Computed values

Within HSE06 hybrid DFT, H interstitial near the amorphous HfO2/amorphous SiO2 interface (0.4 Å into the amorphous SiO2 from interface 2, bonded to 1 O at charge +1, bonded to 1 Si at charge -1) (remark: one site in one model; a metastable level; the H stays a proton, with its electrons on the stack's own atoms; not converged with the cell's size; its depth differs with its charge; this method missed its lab check) is found to have a transition level above valence band of amorphous HfO2 (0/-1) of 2.29 eV, a transition level below conduction band of amorphous HfO2 (0/-1) of 3.26 eV, a transition level above valence band of amorphous SiO2 (0/-1) of 2.76 eV and a transition level below conduction band of amorphous SiO2 (0/-1) of 4.71 eV.

H interstitial near the amorphous HfO2/amorphous Al2O3 interface (0.3 Å into the amorphous Al2O3 from interface 2, bonded to 1 O at charge +1, bonded to 2 Hf at charge -1) was studied in r2SCAN meta-GGA (remark: one site in one model; a metastable level in HSE06; its depth differs with its charge; the same calculation in HSE06 missed its lab check), where its transition level above valence band of amorphous HfO2 (+1/0) equals 4.22 eV.